{"formula": "Ga2NSb", "sg": "Pmc2_1, orthorhombic", "case": "at p = 4 GPa", "xc": "DFT-r2SCAN", "remark": "without LO-TO splitting", "highest zone-center phonon frequency [cm⁻¹]": 592}
{"formula": "F2INa", "sg": "P6_3/mmc, hexagonal", "xc": "DFT-PBEsol", "remark": "without LO-TO splitting", "highest zone-center phonon frequency [cm⁻¹]": 469}
{"formula": "BCMn4", "sg": "I422, tetragonal", "xc": "DFT (LDA)", "remark": "without LO-TO splitting", "highest zone-center phonon frequency [cm⁻¹]": 654}
{"formula": "Co4FePd", "sg": "P3m1, trigonal", "xc": "EAM (force field)", "remark": "without LO-TO splitting", "highest zone-center phonon frequency [cm⁻¹]": 303}